Simulation summary

We ran r²SCAN on C10H2F3 (Amm2) and found that its enthalpy of formation is -0.51 eV/atom. When Cd<sub>2</sub>Al<sub>2</sub>Te<sub>5</sub> (P-3m1, No. 164) is calculated with r2SCAN+D4, the calculated density is 5.22 g/cm3 and the energy above the convex hull of competing phases is 110 meV per atom.